Simulation summary

isolated Ge⁰–Re⁰ atom pair, lowest electronic state found, relative to the separate atoms
functional: scalar-relativistic ωB97M-V
remark: not checked against measurements; lacks spin-orbit coupling, which matters here
interaction energy (1.6 Å apart): 10.70 eV
interaction energy (1.8 Å apart): 2.187 eV
interaction energy (2 Å apart): -1.092 eV
interaction energy (2.2 Å apart): -2.015 eV

pristine β-Si3N4(10-10), etch step SOCl2(g) → Cl (on 1 Si) + SOCl (on 1 N), with the surface's N-Si parted (SOCl2 breaking its S-Cl bond), 1.32 nm² cell
functional: HSE06-D3(BJ)//r²SCAN+rVV10
computed gap of the thin slab with its surface states (before the step): 2.73 eV
highest occupied level of the slab (before the step, relative to vacuum): -5.69 eV
lowest unoccupied level of the slab (before the step, relative to vacuum): -2.96 eV
computed gap of the thin slab with its surface states (with the products adsorbed): 2.82 eV

Si0.5Ge0.5(100)-(2×1), with one Cl on each dimer atom, etch step (*Ge)(*Si)SiCl2 + HCl(g) → (*Si)SiCl3 + *GeH (HCl breaking the Si-Ge back bond; once the site has reacted with 1 HCl), 1.22 nm² cell
functional: r²SCAN+rVV10
remark: not checked against measurements; includes the strain of a crowded layer; one random arrangement of the alloy
adsorption energy before reaction (negative if bound): -0.17 eV
reaction energy (from the separated reactants to the product, at the best site found): -0.39 eV

Al(CH3)2Cl* → Al(CH3)Cl* + CH3* on acac-precovered, Al-terminated θ-CuAl2(001) (2.2 acac/nm²), 1.83 nm² cell, acac: acetylacetonate
functional: rev-vdW-DF2
remark: this method missed its lab check on clean surfaces' barriers; the surface itself rearranges; the layer has a lower arrangement that the search missed
activation barrier from the adsorbed reactant: 0.82 eV

pristine Cu(100), ordered monolayer of the phosphonic acid C6H7O3P (R-PO(OH)2 → RPO3* + H2, R = phenyl), 5.26 molecules per nm², 2 per cell
functional: rev-vdW-DF2
remark: this kind of calculation missed its lab check; such tilts were far too large
mean tilt of the tails from the surface normal: 8.5 degrees

Al3Li in Pm-3m, no. 221, Al–vacancy pair on the Li sublattice
functional: r²SCAN
remark: not checked against measurements
binding energy (positive if they attract) (Li vacancy and Al on Li's site): 0.01 eV

amorphous SiO2 with a surface OH density of 4.1 nm⁻², band of the Si-H stretch of SiH2 bonded to two O (2 modes per cell) at the reacting site after the step O-H* + O-SiH3* → (O)2SiH2* + H2 (earlier: SiH3(NiPr2) binds at O-H and loses NiPr2 as HNiPr2), 1.5 nm² cell
functional: rev-vdW-DF2
remark: not checked against measurements; one small patch, and a learned potential made the glass; the product may have lower forms
infrared intensity (per cell, field normal to the surface): 63 km/mol

gas-phase dissociative attachment (e + InH3(AsH3) → AsH3 + InH3⁻)
functional: r²SCAN-D4//ωB97X-D3(BJ)
remark: not checked against measurements
thermochemical threshold energy at 0 K: -0.33 eV

XeF2 adsorbed on Si(110), with one H on each top Si atom, coverage 0.80 per nm², reacted: split into Xe (unbound) and 2 × F (on Si), 2 Xe-F bonds opened
functional: RPBE-D3//r²SCAN+rVV10
remark: not checked against measurements; other products may be lower
reactive adsorption energy from the gas (negative if exothermic): -5.94 eV

a-InGaZnO4 obtained at a quenching rate of 3 K ps⁻¹, In atom (bonded to 6 O at 2.13 to 2.22 Å), defect-free, quenched sample 2
functional: HSE06 on r²SCAN geometries
remark: such values missed their lab check, which had only other elements; a learned potential made the glass
quadrupole coupling C_Q of ¹¹⁵In: -127 MHz

an intermediate of the gas-phase ligand exchange RuCp2 + AlCl3 → RuCpCl + AlCpCl2, singlet, with both the old and the new bonds
functional: r²SCAN-D4//ωB97X-D3(BJ)
remark: not checked against measurements
enthalpy at 298 K relative to the separated reactants: 60.6 kJ/mol

cyclo[CH(CH(CH3)2)CH2CH2CH(CH3)CH2CH2] adsorbed on Ru(0001)
functional: r²SCAN+rVV10//rev-vdW-DF2
remark: the same calculation in rev-vdW-DF2 missed its lab check on binding energies
harmonic free energy of adsorption at 10 Pa (200 °C): -0.20 eV
harmonic free energy of adsorption at 10 Pa (300 °C): 0.07 eV
harmonic free energy of adsorption at 10 Pa (400 °C): 0.33 eV

amorphous Ga2O3, Ga atom (bonded to 5 O at 1.90 to 2.01 Å), defect-free, quenched sample 3
functional: LAK on r²SCAN geometries
remark: such values missed their lab check; a learned potential made the glass; the sign means little, as η is near 1
quadrupole coupling C_Q of ⁷¹Ga: -15.7 MHz

HBr adsorbed on Si-terminated C49-TiSi2(021) (axes a < c < b)
functional: r²SCAN+rVV10//rev-vdW-DF2
remark: the same calculation in rev-vdW-DF2 missed its lab check; some starts fell apart, so it may be short-lived
adsorption energy (negative if bound): -0.27 eV

(001) slab in vacuum with 6 cation layers cleaved from bulk θ-Al2O3 (space group C2/m), indexed on a 11.8 × 2.9 × 5.6 Å cell, 2×1 cell, with 1 × (O replaced by 2 Cl) on each face per 34 Å² cell
functional: LDA on r²SCAN+rVV10 geometries
remark: not checked against measurements
surface energy (mean of both faces, relative to the crystal and free HCl and H2O at 0 K): 1.22 J/m2
energy relative to the bulk α (corundum, R-3c) phase and free HCl and H2O at 0 K: 344.0 meV per cation
energy of the crystal that it was cut from relative to the bulk α (corundum, R-3c) phase: 127.8 meV per cation
energy change from the bare film (per O replaced by 2 Cl, taking up HCl and giving off H2O, negative if favorable): -3.038 eV
magnitude of the difference between its faces' vacuum levels: 0.00 eV

reaction of [Cu(H2O)6]²⁺ with C7H4O3²⁻ in water to give [Cu(C7H4O3)(H2O)4] and 2 H2O, ligand, in any protonation state: salicylate
functional: ωB97M-V/SMD//B3LYP-D4 with no outer waters
remark: this method missed its lab check; the method's mean absolute error on like measurements is 8.1 log units
log10 of the binding constant at 25 °C: 25.6
standard Gibbs energy of reaction at 25 °C: -146.3 kJ/mol

first transition state in the aqueous cleavage of the Si-O bond of Si(OH)2-O in the ring Si(OH)2O(Si(OH)2O)3 (a cluster model of SiO2) by H3PO4, 3 further explicit waters, etchant at 1 mol/L, associative path; at this point: Si-O forms
functional: B3LYP-D4/C-PCM
Si-O distance (bond to the leaving group): 1.642 Å
magnitude of the imaginary frequency: 115 cm-1
Si-O distance (forming bond): 2.208 Å
angle between the forming bond and the bond to the leaving group: 85 degrees

decomposition of surface-bound O2 to 2 surface-bound oxygen atoms on Rh(111) already carrying 6.0 O per nm², 1.01 nm² cell
functional: harmonic transition-state theory on optB88-vdW//rev-vdW-DF2
remark: the same calculation in rev-vdW-DF2 missed its lab check on clean surfaces' barriers
log10 of the forward rate constant in s⁻¹ (200 °C): 9.0
log10 of the forward rate constant in s⁻¹ (300 °C): 9.7
log10 of the forward rate constant in s⁻¹ (400 °C): 10.2
log10 of the backward rate constant in s⁻¹ (300 °C, per site at unit coverages): -6.9

aqueous HCl, singlet
functional: ωB97M-V/SMD//B3LYP-D4 with no outer waters
intrinsic atomic orbital charge on the most negative donor atom: -0.25 e
intrinsic atomic orbital charge on the most positive H: 0.247 e

aqueous oxidation of the Si-H bond of Si(SiH3)(NH2)(OH)-H (a cluster model of silicon with nitrogen) by HO2⁻, 3 further explicit waters, etchant at 1 mol/L, multistep oxidation
functional: ωB97M-V/C-PCM//B3LYP-D4
remark: this method missed its lab check; probably too high, as this functional overestimates saddles with a long O-O bond
Gibbs energy of the second transition state relative to the separated reactants (H-O forms, Si-H breaks, O-O breaks and H transfer, 25 °C): 43.3 kJ/mol

Mo_Si defect in the topmost plane of the Si-terminated (021) surface of ZrSi2, axes c < a < b
functional: rev-vdW-DF2
height of Mo above the clean surface's top atoms: 0.14 Å
displacement of Mo from the lattice site: 0.15 Å
distance from Mo to the nearest Si: 2.43 Å
distance from Mo to the nearest Zr: 2.82 Å
Bader charge of Mo: -0.52 e
largest displacement of a host atom: 0.08 Å

near-interfacial V_O defect with one N atom added, a-HfO2 on a-InGa3Zn2O8, 1.0 Å into the amorphous HfO2 from interface 1
functional: HSE
remark: one site in one model
net spin moment (charge state 0): 1 μB
length of the N atom's shortest bond, to Hf (charge state 0): 2.091 Å
intrinsic atomic orbital (IAO) charge of the N atom (charge state 0): -0.68 e
largest Hirshfeld spin of one atom, on N (charge state 0): 0.74 μB

fluorinated monoclinic HfO2(-111), with 18.3 F per nm², ligand transfer F* + Al(CH3)3 → CH3* + AlF(CH3)2, which hands CH3 to a top Hf atom (originally bonded to 5 F and 3 O), 1.31 nm² cell
functional: rev-vdW-DF2//r²SCAN+rVV10
remark: not checked against measurements; the starting site has a lower form; the surface is metastable, as it has a lower form
adsorption energy before reaction (negative if bound): -0.61 eV
reaction energy (from the separated reactants to the separated products): 0.22 eV
reaction energy (from the separated reactants to the adsorbed products, before desorption): -1.19 eV
desorption energy of the gaseous product: 1.41 eV

gaseous Cu(Me-amd), 10 Pa in 100 Pa of N2, Me-amd: N,N'-dimethylacetamidinate
functional: ωB97M(2)//PBE0-D3(BJ)
remark: not checked against measurements
log10 of the equilibrium fraction of formula units that are monomers (100 °C): -23.7
log10 of the equilibrium fraction of formula units that are monomers (200 °C): -17.1
log10 of the equilibrium fraction of formula units that are monomers (300 °C): -12.8
log10 of the equilibrium fraction of formula units that are monomers (400 °C): -9.7